Computed values

* Re_3 cluster on the bare TiSi$_2$(001) surface of the C54 phase: r2SCAN+rVV10 (remark: the thin slab distorts; the surface is metastable, as it has a lower form; this method missed its lab check; reactions weren't searched for, so a lower one may exist) relative energy of the surface-bond-cleaving geometry versus the lowest-lying intact geometry -3.26 eV
* α-cristobalite SiO$_2$(101) surface with 4.9 single silanol groups per nm², band of the symmetric Hf-Cl stretch of Cl bonded to Hf (one mode per cell) at the reacting site after the step Zn-O-H* + HfCl4 → Zn-O-HfCl3* + HCl (earlier: ZnMe2 binds at O-H and loses Me as CH4, then H2O replaces the grafted group's Me with OH, releasing CH4), computational cell 1.6 nm² in area: rev-vdW-DF2 (remark: such values missed their lab check in r2SCAN+rVV10; the product may have lower forms; less sure, as it couples to atoms that were held) harmonic frequency ω 357 cm-1
* Co adatom at a close-packed Ag(100) step: RPBE energy at the lower step edge relative to the terrace -0.270 eV
* cubic C in Fd$\bar{3}$m, cubic, substitutional W dopant, total spin moment of 2 μB in the 0 charge state and 1 μB in the -1 charge state: DFT-HSE06 (remark: such values missed their lab check) FWHM at 0 K of the luminescence from electron capture by a centre of charge 0 0.11 eV, emission FWHM at 0 K for hole capture in charge state -1 0.11 eV
* β-Si$_3$N$_4$(0001) (NH$_2$: 6.0/nm², NH: 6.0/nm²), reaction N-SiH2(SiH3)* + NH3 → N-SiH2(NH2)* + SiH4 (co-reactant's ligand exchange; following N-H* + Si3H8 → N-SiH2(SiH3)* + SiH4; the grafted Si is bonded to one NH of the surface), simulation box cross-sectional area: 1.50 nm2: rev-vdW-DF2//r2SCAN+rVV10 (remark: r2SCAN+rVV10 missed its lab check on barriers) intrinsic activation energy (adsorbed state to transition state) 1.13 eV, E$_{TS}$ relative to the separated reactants 0.83 eV, back-reaction barrier from the surface-bound products 1.50 eV, overall energy barrier including desorption (largest rise from any state to a subsequent one) 1.13 eV
* hydroxylated monoclinic HfO2(-111), with 2.3 terminal OH and 2.3 bridging OH per nm², reaction O-H* + GaCl3 → O-GaCl2* + HCl (first ligand exchange), 1.31 nm² cell: HSE06-D3(BJ)//r2SCAN+rVV10 computed HOMO–LUMO gap of the thin slab before reaction (including surface states) 5.93 eV, slab HOMO energy vs. vacuum before reaction -7.75 eV, lowest unoccupied orbital energy of the unreacted slab on the vacuum scale -1.82 eV, computed HOMO–LUMO gap of the thin slab after reaction (including surface states, any gaseous by-product removed) 5.93 eV, position of the slab's highest filled level on the vacuum scale following the reaction and release of any volatile product -8.15 eV, energy of the slab's lowest unoccupied state relative to the vacuum level after reaction and removal of any gas-phase product -2.22 eV
* bare Cu(111), O atom (bonded to C and Si, and to Cu of the surface; one of 2 alike) of intact adsorbed SiMe(OMe)3, coverage 1.14 per nm²: r2SCAN ΔSCF on r2SCAN+rVV10 geometries (remark: not checked against measurements; the hole is probably overscreened in this small cell) core-level O 1s binding-energy shift (relative to O bonded to C and Si in gaseous SiMe(OMe)3, after adding the adsorbate-free surface's work function) -0.08 eV, final-state (screening) part of the O 1s shift (relative to O bonded to C and Si in gaseous SiMe(OMe)3, after adding the adsorbate-free surface's work function) -2.33 eV
* hydroxylated α-Al2O3(0001), with 15.3 bridging OH per nm², band of the umbrella of CH3 bonded to Si (3 modes per cell) at the reacting site before the step O-SiMe3* + ZnEt2 → O-ZnEt* + SiMe3Et (earlier: SiMe3(NMe2) binds at O-H and loses NMe2 as HNMe2), 1.4 nm² cell: DFT-PBEsol (remark: not checked against measurements) per-cell infrared absorption intensity for light polarized normal to the surface 33 km/mol
* gas-phase reaction MoCp2 + SiF(OH)(OSiH3)2 → MoH(OSiF(OSiH3)2)Cp2, second reactant: a molecular model of a silanol beside a fluoride; surface modeled: silica: r2SCAN-D4//ωB97X-D3(BJ) (remark: not checked against measurements) heat of reaction ΔH at 298 K -145.4 kJ/mol
* near-interface N vacancy in Al$_2$SiO$_5$/GaN(0001), 4.1 Å into the GaN from interface 1, the Ga face, (0001), of GaN against Al2SiO5, total charge +1, reaction: the N vacancy + H2 → 2 H on its cations: DFT-r2SCAN (remark: one path at one site in one model; the H2 is bound to the site; more than one step, with one saddle converged; not checked against measurements) activation energy of the reverse reaction 1.81 eV
* gaseous BCl(OH)2, name: chlorodihydroxyborane: G0W0@ωB97X-D3(BJ)//ωB97X-D3(BJ) IE of occupied level 1, numbered from the top with degenerate levels merged 12.3 eV, IE of occupied level 2, numbered from the top with degenerate levels merged 12.8 eV, IE of occupied level 3, numbered from the top with degenerate levels merged 13.3 eV, IE of occupied level 4, numbered from the top with degenerate levels merged 15.0 eV, IE of occupied level 5, numbered from the top with degenerate levels merged 15.3 eV, IE of occupied level 6, numbered from the top with degenerate levels merged 16.7 eV
* rutile GeO2 in P42/mnm, Cu on Ge's site, charge -2, spin 1/2, about C2h symmetry, nucleus: O with 2 Ge at 1.80 to 1.81 Å and 1 Cu at 2.00 Å, 2.0 Å from the atom with the most spin, mean of 2 alike: DFT-HSE06 isotropic part of the ¹⁷O hyperfine tensor -30.2 MHz, electron–nuclear dipolar coupling constant T for ¹⁷O (A∥ = A$_{iso}$ + 2T) -6.58 MHz, site spin magnetisation (Voronoi-cell integration) 0.032 electrons, s-projected spin magnetization within the atom's PAW sphere 0.004 electrons, p contribution to the site's PAW-sphere spin magnetisation 0.027 electrons
* monoclinic ZrO2 in P21/c, Ti on Zr's site next to interstitial O, charge +1, spin 1/2, about C1 symmetry, nucleus: Ti with 7 O at 1.87 to 2.35 Å, part of the defect, 2.98 Å from the atom with the most spin: PBEsol on HSE06 geometries site spin magnetisation (Voronoi-cell integration) -0.005 electrons
* near-interface oxygen vacancy in the Al$_2$O$_3$/In-terminated InP(001) stack, 3.3 Å into the amorphous Al2O3 from interface 2, the lower cation-terminated (001) face of InP against Al2O3, at a site bonded to 3 Al: TASK (remark: one site in one model; a nearby site is lower; a lower state of another sort isn't counted; includes a wider rearrangement of the stack; a lower structure may be missing; the same calculation in HSE06 missed its lab check) effective U for charge state +1 -1.42 eV
* bulk ZnO (P63mc) in which thallium occupies 6.25% of the zinc positions (impurity density 2.6×10²¹ cm⁻³), periodic dopants in charge state q = 0, undoped lattice parameters from r2SCAN, w/o SOC: TASK on r2SCAN geometries (remark: not checked against measurements; its carriers are neither clearly free nor bound) total spin moment per impurity 0.59 Bohr magnetons, spin magnetic moment at the Tl site 0.17 Bohr magnetons, mag. moment on the atoms bonded to Tl 0.32 Bohr magnetons
* BaZrO3 in Pm-3m, cubic perovskite structure, in tension along [111], other stresses relaxed: DFT-r2SCAN (remark: past the first instability in r2SCAN) strain energy at 37.5% tensile strain 969.4 meV/atom, strain energy at 40% tensile strain 1074.6 meV/atom, strain energy at 42.5% tensile strain 1181.9 meV/atom, strain energy at 45% tensile strain 1291.1 meV/atom, strain energy at 47.5% tensile strain 1401.6 meV/atom, strain energy at 50% tensile strain 1512.9 meV/atom
* amorphous InGaZnO$_4$ quenched at 3 K/ps, Zn atom (bonded to 5 O; 3.53 Å from the defect) at an O vacancy holding one H (charge +1; as H on metal; the missing O was bonded to 2 In and 2 Zn; nearest metals Zn at 1.9 Å, In at 2.0 Å, Zn at 2.3 Å, In at 2.4 Å and Ga at 3.4 Å): LAK on r2SCAN geometries (remark: such values missed their lab check; a learned potential made the glass) ⁶⁷Zn quadrupolar coupling constant C_Q 18.1 MHz
* uncovered (110) face of tantalum, surface Ta atom (bonded to H and 10 Ta; level with the adsorbate-free surface's top heavy atom) beside reacted AlMe2Cl (split into C2H5Al (on Ta), H (on Ta) and Cl (on Ta)), adsorbate coverage of 0.81 per nm²: r2SCAN ΔSCF on r2SCAN+rVV10 geometries (remark: its lab check passed, but had no case like this; other products may be lower) Ta 4f7/2 binding energy (referenced to the Fermi level, calibrated to one measured line) 21.87 eV, Ta 4f7/2 BE shift from the substrate signal 0.30 eV, initial-state Ta 4f7/2 chemical shift referenced to the substrate signal 0.36 eV, final-state contribution to the Ta 4f7/2 core-level shift relative to the substrate peak -0.06 eV
* amorphous In-Zn oxide (In:Zn = 1:3), Zn atom (bonded to 3 O and 1 H; to 4 O without the defect; 1.80 Å from the defect) at an O vacancy holding two H (charge +2; as one H on metal and a hydroxyl; the missing O was bonded to 4 Zn; nearest metals Zn at 1.9 Å, Zn at 1.9 Å, Zn at 2.1 Å, Zn at 3.2 Å and Zn at 3.4 Å): HSE06 on r2SCAN geometries (remark: such values missed their lab check; a learned potential made the glass) ⁶⁷Zn quadrupolar coupling constant C_Q -19.6 MHz
* non-polar orthorhombic (Pbcn) HfO2 with La on 6.25% of the cation sites, compensating vacancies on 1.56% of the O sites and uncompensated vacancies on 1.56% of the O sites, stress-free, one quasi-random Hf30La2O62 cell: HSE06 on r2SCAN+rVV10 geometries (remark: not checked against measurements) computed bandgap (counting any defect levels) 2.20 eV
* Ca,Ta-codoped polar orthorhombic Hf$_{0.5}$Zr$_{0.5}$O$_2$ (Pca2₁) with 6.25% Ca and 12.5% Ta on the cation sites, unstressed, a single quasi-random Hf$_{13}$Zr$_{13}$Ta$_4$Ca$_2$O$_{64}$ supercell, uniform P reversal in which polar and spacer layers trade places: HSE06 on r2SCAN+rVV10 geometries computed bandgap (at the transition state) 5.01 eV
* uncovered (110) face of tungsten, C atom (bonded to 2 F and C, and to W of the surface; one of 2 alike) of intact adsorbed hexafluorobutadiene, adsorbate coverage of 0.88 per nm²: RPBE ΔSCF on r2SCAN+rVV10 geometries (remark: its lab check passed, but had no case like this; at best metastable, as a reacted form is lower) C 1s binding energy (referenced to the Fermi level, calibrated to one measured line) 287.33 eV
* Mo3Si in Pm-3n, Os on Mo's site: RPBE on r2SCAN geometries (remark: not checked against measurements) Os impurity formation energy, referenced to bulk Os and bulk Mo 0.86 eV
* 4H-SiC in P63mc, Al on Si's site next to Sc on Si's site, 4H polytype, charge -1, spin 1/2, on the hexagonal site of Si and the quasi-cubic site of Si, about Cs symmetry, nucleus: Si with 4 C at 1.87 to 1.89 Å, 4.5 Å from the atom with the most spin, mean of 2 alike: DFT-HSE06 site spin magnetisation (Voronoi-cell integration) 0.009 electrons, s-projected spin magnetization within the atom's PAW sphere 0.001 electrons, p contribution to the site's PAW-sphere spin magnetisation 0.005 electrons, integrated d spin density inside the atomic PAW sphere 0.002 electrons
* aqueous [Hf(C5H9NO2)(OH)4(H2O)], octahedral, singlet, ligand bound by 1 carboxyl O, protonated at amine N; ligand, in any protonation state: L-prolinate: ωB97M-V/SMD//B3LYP-D4 with no outer waters IAO-derived charge on the hafnium atom 1.67 e, intrinsic atomic orbital charge on the L-prolinate ligand 0.32 e, average intrinsic atomic orbital (IAO) charge per OH ligand -0.52 e, IAO fragment charge of coordinated H2O 0.08 e, intrinsic atomic orbital (IAO) charge of the most positive hydrogen 0.422 e
* rock-salt TaC, vacancy-mediated In diffusion on the Ta sublattice, path: the lowest for long-range travel: RPBE (remark: a rival form or path lies close; not checked against measurements) lowest eigenvalue of the saddle-point elastic dipole tensor relative to the orientation-averaged ground state (positive for lattice expansion) 5.2 eV, second-largest eigenvalue of the migration dipole tensor P$_{sad}$ − ⟨P$_{gs}$⟩, ground state averaged over its orientations, positive sign for dilation 9.0 eV, maximum eigenvalue of the elastic dipole difference P$_{saddle}$ − ⟨P$_{gs}$⟩, with ⟨ ⟩ the average over orientations (positive = expansive) 32.4 eV
* Ru in P63/mmc, ordered alloy with In on 1 of 16 Ru sites, neutral Ru15In cell of symmetry P-6m2, in tension along [0001], other stresses relaxed: DFT-r2SCAN (remark: run without spin, though a magnetic state lies lower at the highest stress) tensile stress (true) at 15% extension 29.7 GPa, tensile stress (true) at 17.5% extension 28.5 GPa
* gallium zinc oxide (amorphous, 1 Ga per 5 Zn), Ga atom (bonded to 4 O; 3.33 Å from the defect) at an O vacancy (charge +2; the missing O was bonded to 2 Ga and 1 Zn; nearest metals Ga at 2.1 Å, Zn at 2.6 Å, Zn at 3.0 Å, Ga at 3.3 Å and Zn at 3.4 Å): DFT-r2SCAN (remark: such values missed their lab check; a learned potential made the glass) ⁷¹Ga quadrupolar coupling constant C_Q 13.1 MHz, electric field gradient asymmetry parameter 0.71
* second intermediate in the aqueous cleavage of the Ge-O bond of Ge(OH)F2-OSiH3 (a cluster model of SiGe's oxide) by HF, 3 further explicit waters, etchant at 1 mol/L, associative path; at this point: adduct: ωB97M-V/SMD//B3LYP-D4 WBI of the Ge–O bond to the leaving group 0.64, central Ge atomic charge (IAO) 1.83 e, q$_{IAO}$(leaving O) -1.00 e
* amorphous In-Ga oxide (In:Ga = 3:1), O atom (bonded to 1 In and 2 Ga; 2.92 Å from the defect) at interstitial H (charge +1; as a hydroxyl; nearest metals In at 2.5 Å, In at 2.7 Å, In at 2.9 Å, In at 3.2 Å and In at 3.3 Å): HSE06 on r2SCAN geometries (remark: such values missed their lab check; a learned potential made the glass) ¹⁷O quadrupolar coupling constant C_Q 6.09 MHz
* zinc-blende GaP in F$\bar{4}$3m, cubic, O-on-P substitution adjacent to an O-on-P substitution, charge state -2: DFT-r2SCAN (remark: such values missed their lab check, which had only other elements; one k-point can split like atoms by about 0.3 eV) P 2p E$_B$(defective) − E$_B$(pristine) in the initial-state picture for an atom 4.7 Å from the defect centre -0.82 eV, P 2p E$_B$(defective) − E$_B$(pristine) in the initial-state picture for an atom 4.9 Å from the defect centre -0.75 eV, P 2p E$_B$(defective) − E$_B$(pristine) in the initial-state picture for an atom 5.1 Å from the defect centre -0.49 eV, Ga 2p E$_B$(defective) − E$_B$(pristine) in the initial-state picture for an atom 5.1 Å from the defect centre -0.70 eV, P 2p E$_B$(defective) − E$_B$(pristine) in the initial-state picture for an atom 5.2 Å from the defect centre -0.70 eV, P 2p E$_B$(defective) − E$_B$(pristine) in the initial-state picture for an atom 5.7 Å from the defect centre -0.44 eV
* (01$\bar{1}$2) surface of InF$_3$, ligand transfer F* + Ga(NMe2)3 → NMe2* + GaF(NMe2)2, which hands NMe2 to a top In atom (originally bonded to 6 F), periodic surface cell, 1.17 nm² in area: HSE06-D3(BJ)//r2SCAN+rVV10 (remark: r2SCAN+rVV10 missed its lab check on barriers; a higher saddle may lie on the way; a lower path may exist; a structure isn't fully relaxed; its electronic state is in doubt; the product has a lower form; the saddle may be that of another motion) overall barrier including desorption (largest rise from any state to a later one) 4.10 eV